crystal & symmetry & theory & result \\
\hline
Hf$_{4}$PbB$_{7}$ & No. 187 & DFT-r2SCAN & weighted surface energy of the Wulff shape 0.40 J/m2; relative area of the most exposed facet family in the Wulff construction 91 %; elongation of the equilibrium crystal shape 1 \\
CoCuAl$_{2}$ & No. 123 & DFT-r2SCAN & largest atomic magnetic moment 0.91 Bohr magnetons; magnetization 0.00 T; unsigned degree of spin polarisation at E$_{F}$ 0.00 %; FM stabilisation energy against the most favourable competing order -11 meV per magnetic atom \\